Simulation summary

When a neutral S vacancy (site 7 of 12) in Ca4Hf3ZrS12 (Pm) (40-atom cell, from the pure elements) is calculated with DFT-PBE (remark: doubtful: it includes the strain energy of another functional's geometry), the formation enthalpy is 3.42 eV.
When a neutral tellurium-on-lead antisite (site 2 of 3) in Pb₅CdTe₆ (P-1) (24-atom supercell, referenced to the pure elements) is calculated with PET-OMAD-S (machine-learned potential), the formation enthalpy is 1.26 eV.